Calculated properties

Formula	Symmetry	Method	Calculated electronic band gap [eV]
cadmium lead telluride (CdPb4Te5)	#139	DFT-HSE06	0.66
magnesium cadmium zinc selenide (MgCd4Zn3Se8)	#156	DFT-PBEsol	0.64